Calculated properties

gaseous WHCl4⁻, triplet, anion of: tetrachlorohydridotungsten by ωB97M-V//ωB97X-D3(BJ) (remark: the singlet is spin-contaminated, so the true gap is probably about twice this) → ΔE_elec(singlet − triplet) 0.35 eV
gaseous MoCl2Br⁺, triplet, cation of: bromodichloromolybdenum by ωB97M-V//ωB97X-D3(BJ) (remark: the singlet is spin-contaminated, so the true gap is probably about twice this) → ΔE_elec(singlet − triplet) 0.23 eV
gaseous Ru(Me-amd)2, name: bis(N,N'-dimethylacetamidinato)ruthenium by r2SCAN-D4//ωB97X-D3(BJ) (remark: the singlet is spin-contaminated, so the true gap is probably about twice this) → ΔE_elec(singlet − triplet) 0.27 eV
gaseous V(OMe)3, name: trimethoxovanadium by ωB97M-V//ωB97X-D3(BJ) (remark: the singlet is spin-contaminated, so the true gap may differ much) → ΔE_elec(singlet − triplet) 0.24 eV
gaseous ReOF3, name: trifluorooxorhenium by PBE0-D3(BJ)//ωB97X-D3(BJ) (remark: the singlet is spin-contaminated, so the true gap may differ much) → ΔE_elec(singlet − triplet) 0.25 eV
gaseous MoCp⁺, triplet, cation of: (cyclopentadienyl)molybdenum by PBE0-D3(BJ)//ωB97X-D3(BJ) (remark: the singlet is spin-contaminated, so the true gap is probably about twice this) → ΔE_elec(singlet − triplet) 0.32 eV
gaseous NbMe2⁺, triplet, cation of: dimethylniobium by PBE0-D3(BJ)//ωB97X-D3(BJ) (remark: the singlet is spin-contaminated, so the true gap is probably about twice this) → ΔE_elec(singlet − triplet) 0.30 eV
gaseous NbO(NH2), name: amidooxoniobium by B2GP-PLYP-D3(BJ)//ωB97X-D3(BJ) (remark: the singlet is spin-contaminated, so the true gap is probably about twice this) → ΔE_elec(singlet − triplet) 0.17 eV
gaseous Al(NH3)⁻, triplet, in loosely held pieces, anion of: amminealuminium by ωB97M-V//ωB97X-D3(BJ) (remark: the singlet is spin-contaminated, so the true gap is probably about twice this) → ΔE_elec(singlet − triplet) 0.22 eV
gaseous RuO2I⁺, triplet, cation of: iododioxoruthenium by PBE0-D3(BJ)//ωB97X-D3(BJ) (remark: the singlet is spin-contaminated, so the true gap is probably about twice this; a ground state's spin is unsure) → ΔE_elec(singlet − triplet) 0.03 eV
gaseous PdOBr⁺, triplet, cation of: bromooxopalladium by PBE0-D3(BJ)//ωB97X-D3(BJ) (remark: the singlet is spin-contaminated, so the true gap may differ much; a ground state's spin is unsure) → ΔE_elec(singlet − triplet) 0.27 eV
gaseous Ta(NEt2), name: (diethylamido)tantalum by ωB97M-V//ωB97X-D3(BJ) (remark: the singlet is spin-contaminated, so the true gap is probably about twice this) → ΔE_elec(singlet − triplet) 0.34 eV
gaseous Rh(O)H, name: hydridooxorhodium by PBE0-D3(BJ)//ωB97X-D3(BJ) (remark: the singlet is spin-contaminated, so the true gap is probably about twice this) → ΔE_elec(singlet − triplet) 0.27 eV
gaseous ReS2⁺, triplet, cation of: rhenium disulfide by B2GP-PLYP-D3(BJ)//ωB97X-D3(BJ) (remark: the singlet is spin-contaminated, so the true gap may differ much; a ground state's spin is unsure; spin-contaminated) → ΔE_elec(singlet − triplet) -0.10 eV
gaseous Ti(NH3), name: amminetitanium by B2GP-PLYP-D3(BJ)//ωB97X-D3(BJ) (remark: the singlet is spin-contaminated, so the true gap is probably about twice this) → ΔE_elec(singlet − triplet) 0.53 eV
gaseous As(CF3), name: (trifluoromethyl)arsenic by PBE0-D3(BJ)//ωB97X-D3(BJ) (remark: the singlet is spin-contaminated, so the true gap is probably about twice this) → ΔE_elec(singlet − triplet) 0.35 eV